{"compound": "Rh", "space_group": "Fm-3m, cubic", "system": "cleavage fracture on a (111) plane decorated with Zr_Rh substitutional defects, 4.0 Zr per nm² or 1 per 4 primitive cells of the plane, neutral cell, cut between atomic planes 2.19 Å apart", "method": "RPBE on rescaled r2SCAN geometries", "remark": "the same calculation in r2SCAN missed its lab check; may be of another magnetic state", "segregation energy per Zr atom from the bulk to the relaxed fracture surface (negative for an embrittler) [eV]": 0.00, "relative change in relaxed W_sep vs. the pure crystal [%]": 0.1}